## substrate-free HfO2 film with a thickness of 6 cation layers, cut parallel to the (100) plane of the polar Pca21 crystal, polarization along c, HCl adsorbed on both sides, 2 per side per 25 Å² surface cell
one-shot HSE06 on r2SCAN+rVV10 orbitals and geometries results
remark: not checked against measurements; sensitive to the arrangement of H; the k-mesh can miss a band edge
average bulk-based EA of the two surfaces: 3.32 eV